With DFT-r2SCAN, we obtain for Li3AgBi4Zr2O8Se4 (space group C222, No. 21) a formation energy of -1.75 eV/atom. With DFT (LDA), we obtain for CaZnGe (space group P-62m, No. 189) a calculated band gap Eg of 0.00 eV.